{"formula": "AgAuSc", "sg": "P4/nmm", "case": "(100) surface plane, 3.5 Å film", "xc": "mTASK", "N(E) within ~0.2 eV of EF [states/eV per atom]": 0.724}
{"formula": "Au2Ni", "sg": "C2/m", "case": "(001) surface plane, 20.1 Å film", "xc": "LDA", "N(E) within ~0.2 eV of EF [states/eV per atom]": 0.906, "spin polarization near the Fermi level [%]": -37.43, "largest single-site spin moment (m_max) [Bohr magnetons]": 0.286}
{"formula": "Ca3Zn", "sg": "Pnma", "case": "(100) surface, 3.9 Å film", "xc": "HSE", "N(E) within ~0.2 eV of EF [states/eV per atom]": 0.584}
{"formula": "Hf4NiAl", "sg": "P4/mcc", "case": "(101) surface, 8.1 Å film", "xc": "HSE", "N(E) within ~0.2 eV of EF [states/eV per atom]": 0.739}
{"formula": "ScS", "sg": "P6_3/mmc", "case": "(10-10) surface plane, 12.3 Å film", "xc": "rev-vdW-DF2", "N(E) within ~0.2 eV of EF [states/eV per atom]": 0.650}
{"formula": "Mo2WTa", "case": "(010)-oriented slab, about 9 Å thick (on the ordered crystal's own axes)", "xc": "HISS+SOC", "N(E) within ~0.2 eV of EF [states/eV per atom]": 0.554}
{"formula": "Au2TlKTe2", "sg": "P-3m1", "xc": "MS0", "N(E) within ~0.2 eV of EF [states/eV per atom]": 0.049}
{"formula": "Ga4V2Ca", "sg": "I4/mmm", "case": "(101) surface plane, 8.1 Å film", "xc": "GGA-PBEsol", "N(E) within ~0.2 eV of EF [states/eV per atom]": 0.720}
{"formula": "Mo2V", "sg": "Cmcm", "case": "(110) surface plane, 12.0 Å film", "xc": "r2SCAN+SOC", "N(E) within ~0.2 eV of EF [states/eV per atom]": 0.818}
{"formula": "TiSiNbGe3", "sg": "C2", "case": "(100) surface plane, 8.6 Å film", "xc": "mBEEF", "N(E) within ~0.2 eV of EF [states/eV per atom]": 0.544}
{"formula": "Ni4Al", "sg": "I4/m", "case": "(001) surface, 3.5 Å film", "xc": "HSE", "N(E) within ~0.2 eV of EF [states/eV per atom]": 0.684}
{"formula": "Ga2Zr", "sg": "Cmmm", "case": "(010) surface plane, 19.2 Å film", "xc": "AM05", "N(E) within ~0.2 eV of EF [states/eV per atom]": 0.380}
{"formula": "Pd2La2Ge", "sg": "P4/mbm", "case": "(101) surface plane, 10.6 Å film", "xc": "HSE", "N(E) within ~0.2 eV of EF [states/eV per atom]": 0.393}
{"formula": "AgCa5", "sg": "C2/m", "case": "(100) surface plane, 12.1 Å film", "xc": "GGA-PBEsol", "remark": "doubtful", "N(E) within ~0.2 eV of EF [states/eV per atom]": 1.277}
{"formula": "NiSe", "sg": "P42/mnm", "xc": "GGA-PBEsol", "N(E) within ~0.2 eV of EF [states/eV per atom]": 0.716}
{"formula": "In5Ir2", "sg": "C2/c", "case": "(001) surface plane, 3.8 Å film", "xc": "r2SCAN+SOC", "N(E) within ~0.2 eV of EF [states/eV per atom]": 0.562}